formula	space group	functional	birefringence Δn	refractive index	expt.
BN9	R3, rhombohedral	r2SCAN, of the electrons alone	0.333	1.534	-
paraelectric LiNbO3	-	HSE06, of the electrons alone, at long wavelengths	0.095	2.276	LiNbO3 (R3c): size of the birefringence = 0.09 (single crystal, at 589 nm), refractive index = 2.23
RhReAs2Te2	Pc, monoclinic	r2SCAN, of the electrons alone, at long wavelengths	0.466	4.751	-
GaCl	Cmcm	r2SCAN, of the electrons alone, at long wavelengths	0.286	2.569	-
AlF3	P6/mmm, hexagonal	r2SCAN, of the electrons alone, at long wavelengths	0.007	1.334	AlF3 (R-3c): refractive index = 1.38 (average index)
Tl3AsO4	P63	r2SCAN, of the electrons alone, at long wavelengths	0.074	2.180	-
Rb3GaO3	C2/m	HSE06, of the electrons alone, at long wavelengths	0.056	1.666	-
delafossite AgRhO2	R-3m	r2SCAN, of the electrons alone, at long wavelengths	0.052	3.210	-